Simulation summary

Task: estimate the r²SCAN result for Fe2Rh5Ir5 [P-1].
Answer: first-neighbor distance r(Fe–Ir) 2.66 angstrom, first-neighbor distance r(Ir–Ir) 2.66 angstrom, first-neighbor distance r(Rh–Ir) 2.66 angstrom and first-neighbor distance r(Fe–Rh) 2.67 angstrom

Q: What does r2SCAN+rVV10 give for monoclinic ZrHgS2 [#10]?
A: The first-neighbor distance r(Zr–S) is 2.55 angstrom and the first-neighbor distance r(Hg–Hg) is 3.06 angstrom.